Computed values

| crystal | space group | system | functional | remark | result |
|---|---|---|---|---|---|
| diamond-cubic Ge | - | divacancy (V2) (V_Ge–V_Ge), N↑ − N↓ equivalent to 1 μB at q = -1 and 2 μB at q = -2 | DD-r²SCAN | the spin is unsure; a lower electronic state was found; less sure for a partly filled level; depends on the cell's size | (−/2−) level relative to the valence band maximum 0.27 eV; (−/2−) level's depth below the conduction band minimum 0.43 eV |
| wurtzite AlN | P6₃mc | nitrogen–aluminum divacancy (V_N–V_Al), spin magnetic moments of 1 and 0 μB in charge states +1 and 0, respectively, metastable in charge state 0 | DD-r²SCAN | from an extrapolated curve; such barriers missed their lab check, and real ones can be far lower | classical barrier for hole capture at charge state 0 (configuration-coordinate diagram) 0.84 eV |
| a-In–Ga–Zn–O with cation ratio In:Ga:Zn = 2:1:3 | - | Zn atom (bonded to 4 O; to 5 O without the defect; 3.41 Å from the defect) at an O vacancy (charge +2; the missing O was bonded to 2 Ga and 1 Zn; nearest metals Ga at 1.4 Å, Zn at 2.2 Å, Ga at 2.5 Å, Zn at 2.7 Å and Zn at 2.8 Å) | HSE06 on r²SCAN geometries | such values missed their lab check; a learned potential made the glass; includes a lasting rearrangement of the glass | ⁶⁷Zn quadrupole coupling constant (C_Q) 28.6 MHz |
| unsaturated bond on a Ga atom bonded to three N atoms, close to the interface of SiO₂ on the polar faces of GaN | - | 0.7 Å into the GaN from interface 1, the Ga face, (0001), of GaN against SiO2, total charge 0, reaction: among the atoms of Ga-H + HCl, a step that breaks Ga-H and O-H and forms Ga-Cl and H-H | r²SCAN | one path at one site in one model; not checked against measurements | energy of the final state relative to the initial state -0.14 eV |